{"compound": "HfO2", "space_group": "Pca21", "system": "vacancy of Hf next to a vacancy of O, charge -3, spin 1/2, on the O site with 3 Hf at a mean 2.10 Å, about C1 symmetry, nucleus: O with 4 Hf at 2.12 to 2.24 Å, 2.24 Å from the atom with the most spin", "method": "HSE06 hybrid DFT", "remark": "the electron may be partly the host's own", "smallest-magnitude principal value of the ¹⁷O hyperfine tensor [MHz]": -14.2, "¹⁷O HFC principal value Aii (second largest in magnitude) [MHz]": -14.2, "largest-magnitude principal value of the ¹⁷O hyperfine tensor [MHz]": -18.2, "core-polarization contribution to the ¹⁷O isotropic hyperfine coupling constant [MHz]": 0.68}
{"compound": "alpha-alumina", "space_group": "R-3c, #167", "system": "H_i–Va_Al center, charge 0, spin 1, about C1 symmetry, nucleus: O with 3 Al at 1.87 to 1.96 Å, 2.98 Å from the atom with the most spin", "method": "HSE06 hybrid DFT", "remark": "the ground state is unsure", "smallest-magnitude principal value of the ¹⁷O hyperfine tensor [MHz]": 35.1, "¹⁷O HFC principal value Aii (second largest in magnitude) [MHz]": 36.7, "largest-magnitude principal value of the ¹⁷O hyperfine tensor [MHz]": -143, "core-polarization contribution to the ¹⁷O isotropic hyperfine coupling constant [MHz]": 50.6}
{"compound": "quartz (silica)", "space_group": "P3_221, #154", "system": "Pt_i defect, charge -1, spin 1/2, about C1 symmetry, nucleus: O with 2 Si at 1.61 to 1.64 Å, 3.12 Å from the atom with the most spin", "method": "HSE06 hybrid DFT", "remark": "this charge is never the stable one", "smallest-magnitude principal value of the ¹⁷O hyperfine tensor [MHz]": -34.6, "¹⁷O HFC principal value Aii (second largest in magnitude) [MHz]": -34.7, "largest-magnitude principal value of the ¹⁷O hyperfine tensor [MHz]": -42.8, "core-polarization contribution to the ¹⁷O isotropic hyperfine coupling constant [MHz]": 1.38}
{"compound": "HfZrO4", "space_group": "Pc", "system": "vacancy of O next to a vacancy of Zr, polar orthorhombic phase, Hf and Zr in alternate (001) planes, charge -3, spin 1/2, on the O site with 1 Hf and 2 Zr at a mean 2.11 Å, about C1 symmetry, nucleus: O with 2 Zr at 2.09 to 2.27 Å and 2 Hf at 2.12 to 2.25 Å, 2.09 Å from the atom with the most spin", "method": "HSE06 hybrid DFT", "smallest-magnitude principal value of the ¹⁷O hyperfine tensor [MHz]": -13.2, "¹⁷O HFC principal value Aii (second largest in magnitude) [MHz]": -13.3, "largest-magnitude principal value of the ¹⁷O hyperfine tensor [MHz]": -19.4, "core-polarization contribution to the ¹⁷O isotropic hyperfine coupling constant [MHz]": 1.25}
{"compound": "wurtzite zinc oxide", "system": "Va_Zn–Mg_Zn center, charge +1, spin 3/2, about Cs symmetry, nucleus: O with 2 Zn at 1.91 Å and 1 Mg at 1.92 Å, 3.44 Å from the atom with the most spin", "method": "HSE06 hybrid DFT", "smallest-magnitude principal value of the ¹⁷O hyperfine tensor [MHz]": -0.56, "¹⁷O HFC principal value Aii (second largest in magnitude) [MHz]": -0.70, "largest-magnitude principal value of the ¹⁷O hyperfine tensor [MHz]": -19.3, "core-polarization contribution to the ¹⁷O isotropic hyperfine coupling constant [MHz]": 6.08}
{"compound": "monoclinic zirconia", "space_group": "P2_1/c, #14", "system": "O_i defect, charge -1, spin 1/2, about C1 symmetry, nucleus: O with 3 Zr at 2.05 to 2.16 Å, 2.52 Å from the atom with the most spin", "method": "HSE06 hybrid DFT", "remark": "this charge is never the stable one", "smallest-magnitude principal value of the ¹⁷O hyperfine tensor [MHz]": -2.56, "¹⁷O HFC principal value Aii (second largest in magnitude) [MHz]": -2.64, "largest-magnitude principal value of the ¹⁷O hyperfine tensor [MHz]": -20.2, "core-polarization contribution to the ¹⁷O isotropic hyperfine coupling constant [MHz]": 4.68}
{"compound": "HfSiO4", "space_group": "I41/amd", "system": "vacancy of O, charge -3, spin 1/2, about Cs symmetry, nucleus: O with 1 Si at 1.62 Å and 2 Hf at 2.16 to 2.17 Å, 3.69 Å from the atom with the most spin, mean of 2 alike", "method": "HSE06 hybrid DFT", "remark": "the state is in doubt", "smallest-magnitude principal value of the ¹⁷O hyperfine tensor [MHz]": -15.3, "¹⁷O HFC principal value Aii (second largest in magnitude) [MHz]": -15.6, "largest-magnitude principal value of the ¹⁷O hyperfine tensor [MHz]": -23.1, "core-polarization contribution to the ¹⁷O isotropic hyperfine coupling constant [MHz]": 1.49}
{"compound": "beta-Ga2O3", "space_group": "C2/m", "system": "Mg on Ga's site, charge +1, spin 1, on the Ga site with 6 O at a mean 2.00 Å, about C1 symmetry, nucleus: O with 2 Ga at 1.92 to 2.09 Å and 1 Mg at 2.15 Å, with the most spin", "method": "HSE06 hybrid DFT", "smallest-magnitude principal value of the ¹⁷O hyperfine tensor [MHz]": 38.7, "¹⁷O HFC principal value Aii (second largest in magnitude) [MHz]": 39.4, "largest-magnitude principal value of the ¹⁷O hyperfine tensor [MHz]": -156, "core-polarization contribution to the ¹⁷O isotropic hyperfine coupling constant [MHz]": 55.3}